Calculated properties

When a Zn atom (bonded to 4 O; 3.94 Å from the defect) at an O vacancy holding one H (charge -1; as H on metal; the missing O was bonded to 2 In and 1 Ga; nearest metals Ga at 1.7 Å, In at 2.6 Å, Ga at 3.2 Å, Zn at 3.3 Å and In at 3.5 Å) in low-density a-InGaZnO4 model with ρ = 4.75 g·cm⁻³ is calculated with r²SCAN (remark: such values missed their lab check; a learned potential made the glass; it may ionize in a larger cell; metals trap two of the electrons, and in HSE06 such forms are almost never as stable as charge +1), the ⁶⁷Zn NQCC (C_Q) is 29.1 MHz and the EFG tensor asymmetry is 0.55.